one Ti atom on free-standing pristine monolayer InSe, at the transition state for passing through | r2SCAN+rVV10 (remark: the spin state depends on the k-mesh; the highest hop lies on one face, not in the crossing) | Hirshfeld moment on Ti 2.38 μ_B | spin moment of the whole cell (N↑ − N↓) 2 μ_B